Computed values

Q: What does r2SCAN give for GaGe$_2$Tm$_2$ (space group P4/mbm)?
A: The ρ$_{calc}$ is 8.92 g/cm3, the decomposition energy (negative if stable) is 48 meV/atom and the total density of states (TDOS) at E$_F$ is 0.38 per eV per atom.

Q: What does HSE06 give for Li$_{13}$NO$_{15}$P$_4$ (space group Pm)?
A: The calculated minimum direct energy gap is 5.65 eV.

Q: What does HSE06 give for Au$_3$LiS$_2$ (space group Cccm)?
A: The calculated minimum direct energy gap is 2.91 eV.

Q: What does r2SCAN give for AcAu$_2$In (space group Fm$\bar{3}$m)?
A: The volume is 25.2 Å³/atom.

Task: estimate the r²SCAN, for the best-conducting or the mean polarisation result for Sr2Pd2Cd (space group Immm).
Answer: lowest plasmon resonance energy (max-conductivity or avg. polarization) 7.01 eV

Task: estimate the r2SCAN result for PtY$_2$ (space group Pnma).
Answer: transport spin polarization (negative if minority spins dominate) 0.0 %, lowest Drude plasma frequency in any crystal direction 1.76 eV, largest plasma energy ħω_p along any direction 3.00 eV, bulk resistivity times mean free path, ρ$_{0λ}$ 21.8 10⁻¹⁶ Ω m², resistivity times electron mean free path along the axis where the product is smallest 14.8 10⁻¹⁶ Ω m² and ρλ along the worst axis 37.8 10⁻¹⁶ Ω m²

Q: What does HSE06 give for Br$_6$Ge$_2$Ra (space group P4/mmm)?
A: The calculated minimum direct energy gap is 1.22 eV.

Q: What does HSE06 give for K$_2$LaO$_4$Y (space group C2/m)?
A: The calculated energy band gap is 5.17 eV.

Task: estimate the r²SCAN+rVV10 result for BGaO$_4$Sn (space group P1).
Answer: volume 13.9 Å³/atom

Q: What does r²SCAN+rVV10 give for Pt$_2$S$_3$Tl (space group P6$_3$mc) (remark: without LO-TO splitting)?
A: The highest Γ-point phonon frequency is 357 cm-1.

Task: estimate the r²SCAN+rVV10 result for NaSrSb (space group Pnma).
Answer: formation energy per atom -1.02 eV per atom

Task: estimate the HSE06 result for SnSeS (space group P2/m).
Answer: calculated minimum direct energy gap 1.71 eV